Computed values

With r2SCAN+rVV10, we obtain for the tetragonal (P42/nmc) phase of HfO2 doped with Cr on 12.5% of cation sites, with 3.12% of the O sites vacant for charge compensation (unstressed, disorder represented by a single Hf28Cr4O62 quasirandom cell) (remark: the tetragonal cell is distorted, and is tetragonal only on average) a mean Born effective charge of Cr of 3.34 e, a mean Born effective charge of Hf of 5.19 e and a mean Born effective charge of O of -2.56 e.